Within PBEsol on HSE06 geometries, Cr_Zr in m-zirconium oxide (charge 0, spin 1, about C1 symmetry) is found to have a net unpaired spin on all chromium atoms combined of 1.94 electrons, a net unpaired spin on all oxygen atoms combined of 0.02 electrons and a net unpaired spin on all zirconium atoms combined of 0.04 electrons.